DFT results

rSCAN predicts that MnFePt3Ni3 (P4mm) has a net magnetic moment of 1.30 μB/atom. DFT-PBEsol predicts that Li2MnFeO4 (P2) (ε_biax = -0.5% in the (001) plane) has a net magnetic moment of 0.00 μB/atom.